Calculated properties

Na2S2O8 (P-1, #2) / r²SCAN / distance to the next valence band 0.17 eV
SrPb(OH)2Br2 (Cm, #8) / r²SCAN / distance to the next valence band 0.28 eV
AgCuSe (Cmcm, #63) / r²SCAN / distance to the next valence band 0.18 eV
N2BrCl (C2/c, #15) / r²SCAN+rVV10 / distance to the next valence band 0.73 eV
C4H12Cl4N2Pt (Cmce) / r²SCAN+rVV10 / distance to the next valence band 0.00 eV
NaCuZr2Se5 (Cmcm, #63) / r²SCAN / distance to the next valence band 0.19 eV
Sr4Bi6Se13 (P21/m) / r²SCAN+rVV10 / distance to the next valence band 0.08 eV
Ta2FeNiSn2 (I-42d, #122) / r²SCAN / distance to the next valence band 0.00 eV
TlBaSeBr (R-3m, #166) / r²SCAN+rVV10 / distance to the next valence band 0.01 eV
Cd3ZnSe4 (P-43m) / r²SCAN+rVV10 / distance to the next valence band 0.00 eV
RbAgThTe3 (Cmcm, #63) / r²SCAN+rVV10 / distance to the next valence band 0.16 eV
CsCuH2F8 (C2/m, #12) / r²SCAN / distance to the next valence band 0.04 eV
C16H13IN2S (P-1, #2) / r²SCAN+rVV10 / distance to the next valence band 0.02 eV
Cs3AsO3S (P21/m) / r²SCAN+rVV10 / distance to the next valence band 0.00 eV
C22H24O2 (P-1, #2) / r²SCAN+rVV10 / distance to the next valence band 0.13 eV
TlCdScF6 (Imma) / r²SCAN / distance to the next valence band 0.00 eV
Na3Ta2NbN6 (C2/m) / r²SCAN / distance to the next valence band 0.00 eV
Cd4ZnO5 (R3m, #160) / r²SCAN / distance to the next valence band 0.00 eV
K2VPN4 (I-4) / r²SCAN / distance to the next valence band 0.00 eV
Hg7P6Br4 (P2_1/c, #14) / r²SCAN / distance to the next valence band 0.17 eV
La3SiN4F (Pnma, #62) / r²SCAN / distance to the next valence band 0.00 eV
Hf2N2Se (P-3m1, #164) / r²SCAN / distance to the next valence band 0.00 eV
double perovskite Cs2NaDyCl6 / r²SCAN+rVV10 / distance to the next valence band 0.00 eV
Ca4PtO6 (R-3c) / r²SCAN / distance to the next valence band 0.00 eV
SrPbSiS4 (P21/m) / r²SCAN+rVV10 / distance to the next valence band 0.03 eV
K2PbSnO4 (Pmn2_1, #31) / r²SCAN / distance to the next valence band 0.00 eV
RbKTeSe4 (Cm, #8) / r²SCAN+rVV10 / distance to the next valence band 0.47 eV
Ag15Nb2V3S20 (P-42m, #111) / r²SCAN+rVV10 / distance to the next valence band 0.00 eV
CaZrTeO6 (P-31c, #163) / r²SCAN / distance to the next valence band 0.00 eV
K2ThBr4Cl2 (C2/m) / r²SCAN+rVV10 / distance to the next valence band 0.08 eV
Cs2SrI4 (C2/m, #12) / r²SCAN+rVV10 / distance to the next valence band 0.20 eV
Li4PtSiO6 (C2) / r²SCAN / distance to the next valence band 0.22 eV